Computed values

scandium tantalum sulfide (ScTaS4) [C2/m, #12]; r2SCAN+rVV10; shortest Ta–S distance 2.42 Å; shortest Sc–S distance 2.54 Å
La-Ag-Pb compound La5AgPb3 [P63/mcm, #193]; DFT (r2SCAN); shortest La–Ag distance 3.21 Å; shortest La–Pb distance 3.32 Å; nearest-neighbour spacing d(La–La) 3.49 Å
NaYb(BH4)4 [C2/c, #15]; DFT (r2SCAN); shortest B–H distance 1.20 Å; shortest Yb–H distance 2.22 Å; shortest Na–H distance 2.30 Å
barium strontium tin antimonide (Ba2SrSn2Sb4) [C2/m, #12]; r2SCAN+rVV10; shortest Sn–Sb distance 2.97 Å; shortest Sr–Sb distance 3.41 Å; shortest Ba–Sb distance 3.53 Å
sodium manganese aluminum oxide (NaMn2Al5O12) [Pbam, #55]; r2SCAN+U; shortest Al–O distance 1.72 Å; shortest Mn–O distance 1.80 Å; shortest Na–O distance 2.40 Å
rubidium zinc indium arsenide (RbZnInAs2) [C2/m, #12]; r2SCAN+rVV10; shortest Zn–As distance 2.53 Å; shortest In–As distance 2.63 Å; shortest Rb–As distance 3.46 Å
Ca-In-Sn compound CaIn6Sn5 [Immm, #71]; DFT (r2SCAN); nearest-neighbour spacing d(Sn–Sn) 3.19 Å; nearest-neighbour spacing d(In–In) 3.25 Å; shortest In–Sn distance 3.27 Å; shortest Ca–In distance 3.42 Å
lithium cerium chloride (Li3CeCl7) [Cm, #8]; r2SCAN+rVV10; shortest Li–Cl distance 2.41 Å; shortest Ce–Cl distance 2.64 Å
thallium gadolinium selenide (TlGdSe2) [R-3m, #166]; r2SCAN+rVV10; shortest Gd–Se distance 2.89 Å; shortest Tl–Se distance 3.30 Å
chromium rhodium germanide (Cr2Rh5Ge) [Pbam, #55]; DFT (r2SCAN); shortest Rh–Ge distance 2.51 Å; shortest Cr–Rh distance 2.62 Å
copper zinc antimonide (CuZnSb2) [P-3m1, #164]; DFT (r2SCAN); shortest Cu–Zn distance 2.59 Å; shortest Cu–Sb distance 2.76 Å
HfZr2NiRh2In3 [Amm2, #38]; DFT (r2SCAN); shortest Ni–In distance 2.58 Å; shortest Rh–In distance 2.81 Å; shortest Hf–Rh distance 2.82 Å; shortest Zr–Rh distance 2.84 Å
potassium mercury palladium fluoride (KHg2PdF8) [P-1, #2]; DFT (r2SCAN); shortest Pd–F distance 1.96 Å; shortest Hg–F distance 2.05 Å; shortest K–F distance 2.62 Å
Ni7Ir3Si4 [C2/m]; DFT (r2SCAN); shortest Ni–Si distance 2.27 Å; nearest-neighbour spacing d(Ni–Ni) 2.39 Å; shortest Ir–Si distance 2.47 Å
W-Cr compound W2Cr [Cmcm, #63]; DFT (r2SCAN); shortest W–Cr distance 2.59 Å
Sc6Os7Al16 [Fm-3m]; DFT (r2SCAN); shortest Os–Al distance 2.52 Å; shortest Sc–Al distance 2.92 Å